## N-incorporated SiO$_{2}$ on Si(001), N atom (bonded to 3 Si at 1.73 to 1.75 Å; 2.7 Å from the defect's centre; 0.3 Å into the amorphous SiO2 from the interface) at a regular Si-Si bond with added O (charge 0; 1.1 Å into the Si from the interface) in a stack
HSE06 ΔSCF results
remark: atoms' shifts narrowly missed their lab check; one small model of the interface
N 1s BE (vs. Si VBM, calibrated to one measured peak): 397.10 eV

## zinc-blende InAs [F-43m], interstitial Mg, charge +2, no free-carrier scattering, 1e20 defects/cm³
HSE06 (partly with r2SCAN force constants) + T-matrix and Boltzmann transport results
remark: the same calculation in r2SCAN missed its lab check on dopants that give free carriers; the defect's scattering is probably a little low
average defect scattering rate of 0.5 THz phonons from the force-constant difference alone: 0.027 ns⁻¹
average defect scattering rate of 1 THz phonons from the force-constant difference alone: 1.1 ns⁻¹
average defect scattering rate of 1.5 THz phonons from the force-constant difference alone: 30 ns⁻¹
average defect scattering rate of 2 THz phonons from the force-constant difference alone: 76 ns⁻¹

## (101) surface of α-cristobalite SiO$_{2}$ with 4.9 Q³ silanols/nm², band of the Si-O stretch of O bonded to Hf and Si (mixed with the O-C stretch of CH3 bonded to O; one mode per cell) at the reacting site after the step O-H* + Hf(OMe)4 → O-Hf(OMe)3* + MeOH, A$_{cell}$ = 1.6 nm²
r2SCAN+rVV10 results
remark: such values missed their lab check in r2SCAN+rVV10; the product may have lower forms
wave number (harmonic): 1044 cm-1
harmonic wavenumber with deuterium substituted for hydrogen: 1033 cm-1

## non-crystalline In-Zn oxide of metal composition In:Zn = 1:5, O atom (bonded to 4 Zn; 3.90 Å from the defect) at interstitial H (charge -1; as H on metal; nearest metals Zn at 1.6 Å, Zn at 1.9 Å, Zn at 2.1 Å, Zn at 3.0 Å and Zn at 3.1 Å)
HSE06 on r2SCAN geometries results
remark: such values missed their lab check; a learned potential made the glass; usually not the lowest form at this charge
¹⁷O C_Q: 1.47 MHz

## HCl-adsorbed bixbyite In$_{2}$O$_{3}$(111) (10.1 HCl/nm², initially bare), A = 1.78 nm² per surface cell
r2SCAN+rVV10 results
remark: a rebuilt layer, which a real surface needn't reach
mean q$_{Bader}$(In) before modification, lifted surface In bonded to 4 added Cl atoms: 1.90 e
mean Bader charge after the modification, lifted surface In bonded to 4 Cl of the added atoms: 1.74 e
mean intact In–O back-bond length prior to modification for a raised surface In atom that binds 4 added Cl: 2.230 Å
avg. In–O backbond length, post-modification (intact bonds only, raised surface In with 4 added Cl attached): 2.182 Å

## clean Si(100) (p(2×2), buckled dimers), one impact of a neutral 25 eV Br atom, incident perpendicular to a 0 K slab, targeted 0.1 Å from the uppermost Si atom, undeflected path passing 0.10 Å from a top Si atom and 1.82 Å from one 1.4 Å below the top, depths positive below and negative above the uppermost host atom
r2SCAN molecular dynamics results
remark: one trajectory, not a mean
total kinetic energy of the slab atoms after 1.1 fs: 0.00 eV
total kinetic energy of the slab atoms after 9.1 fs: 0.00 eV
total kinetic energy of the slab atoms after 17 fs: 0.03 eV
total kinetic energy of the slab atoms after 24.7 fs: 0.08 eV
total kinetic energy of the slab atoms after 33 fs: 5.39 eV
total kinetic energy of the slab atoms after 48 fs: 19.81 eV

## Si-H bond breaking of SiH(CH$_{3}$)$_{2}$-H, modeling H-rich SiC or SiCO, by HF$_{2}$⁻ in aqueous medium, 3 additional explicit water molecules, 1 M etchant, direct pathway without adduct formation
LC-ωPBE-D3(BJ)/SMD//B3LYP-D4 results
remark: this method missed its lab check
effective activation Gibbs energy at 25 °C (maximum rise above the lowest preceding minimum, reactants included): 89.0 kJ mol⁻¹
decadic logarithm of the Eyring–Polanyi rate per bond in s⁻¹ at 25 °C with etchant at 1 mol dm⁻³: -2.8

## hydroxylated (111) surface of MgO with 13.1 bridging OH nm⁻², reaction O-H* + TiCl4 → O-TiCl3* + HCl (first ligand exchange), lateral cell area of 0.91 nm²
rev-vdW-DF2//r2SCAN+rVV10 results
remark: not checked against measurements
E$_{ads}$ of the unreacted molecule (negative = bound): -1.17 eV
reaction energy from separated reactants to separated products: -1.48 eV
E$_{rxn}$ with the gaseous product still adsorbed, relative to the separated reactants: -1.90 eV
ΔE$_{des}$ of the gaseous product: 0.43 eV

## TiN(001)/monoclinic ZrO$_{2}$(010)/TiN(001) capacitor with excess oxygen (5.5 atoms/nm²), N atom (bonded to 5 Ti at 2.06 to 2.10 Å; 2.2 Å from the defect's centre; 4.3 Å into the electrode from the electrode's outer plane) at a Ti vacancy (4.3 Å into the electrode from the electrode's outer plane) in a stack
r2SCAN ΔSCF results
remark: atoms' shifts narrowly missed their lab check; one small model of the interface
N 1s BE (vs. E$_{F}$, calibrated to one measured line): 396.52 eV
ΔE$_{B}$(N 1s) relative to the electrode-interior average without the defect: -0.66 eV

## O-deficient site (V_O) with added N close to the a-HfO$_{2}$/a-In$_{3}$GaZn$_{2}$O$_{8}$ interface, in the amorphous HfO$_{2}$, 0.0 Å away from interface 2
HSE results
remark: one site in one model; includes a wider rearrangement of the stack; this method missed its lab check
+4/+2 CTL referenced to the VBM of amorphous In$_{3}$GaZn$_{2}$O$_{8}$: 1.28 eV

## SiO$_{2}$-covered 4H-SiC(11$\bar{2}$0), C atom (bonded to 3 Si at 1.78 to 1.81 Å; 2.0 Å from the defect's centre; 5.4 Å into the 4H-SiC from the interface) at a Si vacancy (charge -2; spin moment 2 μB; 3.8 Å into the 4H-SiC from the interface) in a stack
HSE06 ΔSCF results
remark: atoms' shifts narrowly missed their lab check; one small model of the interface; the mean of any spin-split line
change in the same atom's C 1s binding energy on introducing the defect: -2.58 eV

## zinc-blende-type AlN alloyed with Sr and Zr at cation fractions of 8.33% and 8.33%, respectively, fully relaxed, single Al$_{40}$Sr$_{4}$Zr$_{4}$N$_{48}$ SQS
r²SCAN results
remark: not checked against measurements
energy referenced to the wurtzite polymorph: 51.5 meV per formula unit

## unsupported 6-cation-layer (100) slab cleaved from ferroelectric o-HfO$_{2}$ (Pca21), polar along c, peroxide formed by adding 1 O to each face of the 25 Å² cell
one-shot HSE06 on r2SCAN+rVV10 orbitals and geometries results
remark: not checked against measurements; the bare film is only metastable
energy of the peroxide-bearing film minus that of the bare film and the O$_{2}$ consumed, per added O: 0.281 eV
ionisation energy change ΔIE from the bare film (bulk band-edge reference, two-face average): -0.23 eV

## monoclinic ZrO2 [P21/c], F on O's site next to Y on Zr's site, charge +1, spin 1/2, on the O site with 3 Zr at a mean 2.09 Å, about C1 symmetry, nucleus: F with 2 Zr at 2.13 to 2.29 Å and 1 Y at 2.23 Å, part of the defect, 2.82 Å from the atom with the most spin
HSE results
remark: in a test radical the isotropic part was over 25% off the all-electron value
¹⁹F isotropic hyperfine interaction A$_{iso}$: 3.72 MHz
axial component b of the fluorine-19 hyperfine interaction (A∥ = a$_{iso}$ + 2b): 6.47 MHz

## polar orthorhombic (Pca21) ZrO2 with Ca on 6.25% of the cation sites and Mo on 6.25% of the cation sites, stress-free, one quasi-random Zr28Ca2Mo2O64 cell, single domain, axis 1 the long one and 3 along the polarization as counted from fluorite
LDA results
remark: not checked against measurements
C44: 79 GPa
C55: 83 GPa
C66: 118 GPa

## cyclo[C(CH$_{2}$C)CHCHCHCH]_ad → CHCHCHCHCCH$_{2}$C_ad on the (100) surface of Ir
harmonic transition-state theory on rev-vdW-DF2 results
remark: this method missed its lab check on barriers
log₁₀ of the forward rate constant k$_{f}$ (s⁻¹) at 200 °C: 1.7
log₁₀ of the forward rate constant k$_{f}$ (s⁻¹) at 300 °C: 3.7
log₁₀ of the forward rate constant k$_{f}$ (s⁻¹) at 400 °C: 5.1
log10 k$_{r}$ (s⁻¹) for the reverse reaction at 300 °C: 5.9

## Ta(110) with 0.8 F/nm² on the terrace, etch step *Ta + *F → TaF(g) (the Ta is an adatom, and takes F from the terrace), A = 1.23 nm² per surface cell
r2SCAN+rVV10 results
Bader charge of the reacting F atom in the activated complex: -0.82 e

## 4H-SiC [P6$_{3}$mc], defect pair of Ti at the Si position and P at the C position, lowest-energy configuration for each charge state
DD-r2SCAN results
remark: not checked against measurements
(0/+1) donor level above the valence band: 2.51 eV
pressure dependence of the (+1/0) level above E$_{V}$, d(E$_{T}$ − E$_{V}$)/dP: 10 meV/GPa
pressure coefficient of E$_{C}$ − ε(+1/0): -7 meV/GPa

## [Cr(NO$_{3}$)$_{2}$(H$_{2}$O)$_{4}$]⁺(aq), octahedral, quartet, ligand bound by 2 O; ligand, in any protonation state: nitrate
B3LYP-D4/C-PCM with no outer waters results
Cr–ligand bond length (O donor): 1.977 Å
shortest Cr–OH2 bond length: 1.995 Å
longest Cr–OH2 bond length: 2.017 Å

## MoSi$_{2}$ [I4/mmm], (001) cleavage through a layer of substitutional Mn on Mo sites, C11b structure, Mn sheet of 2.44 nm⁻² or 1 per 4 primitive surface cells, uncharged cell, fracture plane between atomic layers spaced 1.33 Å, Si outermost on each face, relaxed cleaved surface carrying the Mn
r²SCAN results
work function φ (of the face with Mn): 4.74 eV

## Ti5Si3 [P63/mcm], H migration by the interstitial mechanism, no tunneling, in the slowest direction, within the (001) plane
PBEsol + harmonic transition-state theory on rescaled r2SCAN geometries and vibrations results
remark: not checked against measurements
log₁₀ D (D in m²/s) at 100 °C: -25.2
log₁₀ D (D in m²/s) at 400 °C: -16.4
log₁₀ D (D in m²/s) at 800 °C: -12.4
activation energy for diffusion from the Arrhenius slope at 400 °C: 1.44 eV
log10 D$_{0}$ (D$_{0}$ in m²/s, T = 400 °C): -5.6

## amorphous phase of In-Ga-Zn-O with 2:1:2 cation stoichiometry, O atom (bonded to 2 In, 1 Ga and 1 Zn; 3.40 Å from the defect) at interstitial H (charge -1; as a hydroxyl; nearest metals In at 2.6 Å, Zn at 2.6 Å, Zn at 2.6 Å, In at 2.7 Å and In at 2.8 Å)
r²SCAN results
remark: such values missed their lab check; a learned potential made the glass; it may ionize in a larger cell; metals trap two of the electrons, and in HSE06 such forms are almost never as stable as charge +1
¹⁷O C_Q: 1.49 MHz
EFG tensor asymmetry: 0.48

## dissociative electron attachment to gas-phase Mn(SiH3)(CO)4 forming SiH3⁻ and Mn(CO)4
B2GP-PLYP-D3(BJ)//ωB97X-D3(BJ) results
remark: not checked against measurements; a ground state's spin is unsure; spin-contaminated
0 K thermochemical limit for the reaction: 1.78 eV

## otherwise H-covered diamond(111), reaction BH3(g) → BH2* + H* (dissociative adsorption) at two neighbouring top atoms (bare C and bare C), 0.88 nm² cell
HSE06-D3(BJ)//r2SCAN+rVV10 results
remark: not checked against measurements; a structure isn't fully relaxed; its electronic state is in doubt
energy of reaction, from isolated reactants to product: -4.01 eV

## Ta$_{2}$C [P$\bar{3}$m1], interstitial Cl (Cl$_{i}$) diffusion, at the rate-limiting saddle point for three-dimensional migration, Cl adjacent to 6 Ta and 1 C, host C shifted off the lattice sites, while at equilibrium Cl replaces one C and pushes it out
r²SCAN results
d$_{min}$(Cl-Ta): 2.25 Å
d$_{min}$(Cl-C): 2.83 Å
Cl distance to the closest unrelaxed Ta site (occupied sites only): 2.03 Å
Cl displacement from the center of the nearest C vacancy: 2.2 Å

## aqueous cleavage of the Ga-O bond of Ga(OH)2(H2O)-OZn(OH)(H2O)2 (a cluster model of an oxide of In, Ga, Zn or Sn, such as IGZO or ITO) by oxalic acid, 3 additional explicit water molecules, 1 M etchant, pathway in which the metal first binds the incoming group
ωB97M-V/SMD//B3LYP-D4 results
remark: this method missed its lab check; the change with temperature is unreliable; the metal has fewer neighbors than in many solids, so may react far more easily than its film; the metal may hold too few waters; ωB97M-V's barriers on metals are below measured ones; forms with a further bridge, which can be much lower, were left out
effective activation Gibbs energy at 80 °C (maximum rise above the lowest preceding minimum, reactants included): 52.7 kJ mol⁻¹
decadic logarithm of the Eyring–Polanyi rate per bond in s⁻¹ at 80 °C with etchant at 1 mol dm⁻³: 5.1

## NH$_{3}$ adsorbed on the Al-terminated Ni$_{2}$Al$_{3}$(10$\bar{1}$1) surface
rev-vdW-DF2 results
remark: this method missed its lab check on binding energies
harmonic-oscillator adsorption free energy at 10 Pa, 200 °C: 0.00 eV
harmonic-oscillator adsorption free energy at 10 Pa, 300 °C: 0.21 eV
harmonic-oscillator adsorption free energy at 10 Pa, 400 °C: 0.42 eV

## O-site F dopant in amorphous InGaZnO (In/Ga/Zn = 2/3/1), mean over sites, E$_{F}$ = E$_{c}$, versus ½F$_{2}$ and ½O$_{2}$
HISS results
remark: a learned potential made the glass; not checked against measurements
defect formation energy E^f[X^q] for q = +1: -0.37 eV

## O-deficient site (V_O) with added H close to the a-Al$_{2}$O$_{3}$/a-InGaZnO$_{4}$ interface, in the amorphous Al$_{2}$O$_{3}$, 1.2 Å away from interface 1
HSE results
remark: one site in one model; the defect moves or rebonds away from this site; a lower structure may be missing; the passivant doesn't stay bonded at the defect; includes a wider rearrangement of the stack; its depth differs with its charge; not checked against measurements
H binding energy relative to interstitial H 5.2 Å into a-Al$_{2}$O$_{3}$, positive if bound, E$_{F}$ at the VBM of a-InGaZnO$_{4}$: 0.18 eV
E$_{B}$, positive when bound, relative to interstitial H 5.2 Å deep in amorphous Al$_{2}$O$_{3}$, E$_{F}$ at the centre of the amorphous InGaZnO$_{4}$ gap: 0.18 eV
H binding energy relative to interstitial H 5.2 Å into a-Al$_{2}$O$_{3}$, positive if bound, E$_{F}$ at the CBM of a-InGaZnO$_{4}$: 0.18 eV

## reaction Ru(CH3)Cp(CO)2* → Ru(CH3)Cp(CO)* + CO* on Ru(0001) precovered with 7.5 CO per nm², lateral cell area: 1.59 nm²
optB88-vdW//rev-vdW-DF2 results
remark: the same calculation in rev-vdW-DF2 missed its lab check on clean surfaces' barriers
reaction barrier measured from the adsorbed reactant: 0.31 eV
transition-state energy referenced to the vapor-phase reactant: -1.91 eV
TS energy shift, covered minus clean surface, gas-referenced: 0.66 eV

## HfZrO4 [Pc], La on Hf's site next to Ta on Hf's site, polar orthorhombic phase, Hf and Zr in alternate (001) planes, charge +1, spin 1/2, about C1 symmetry, nucleus: Zr with 7 O at 2.03 to 2.29 Å, 4.03 Å from the atom with the most spin
PBEsol on HSE06 geometries results
remark: a lower, rearranged state exists; the isotropic part is numerically unsure by about 3 MHz; the isotropic part lacks core polarization
a$_{iso}$(⁹¹Zr): -8.52 MHz

## hydroxyl-terminated α-Al$_{2}$O$_{3}$(0001) (bridging OH, 15.3 nm⁻²), ordered monolayer of the silanetriol C6H3F5O3Si (O-H* + R-Si(OH)3 → O-Si(OH)2R* + H2O, R = pentafluorophenyl), surface density 3.41 molecules per nm², 2 in each cell
rev-vdW-DF2 results
remark: this kind of calculation missed its lab check; the silanes aren't cross-linked
monolayer thickness (top atom of the uncoated surface to top atom of the molecules, excluding H): 6.9 Å